DFT results

1. Pd6Ca2P [C2/m]: r²SCAN formation energy -0.72 eV/atom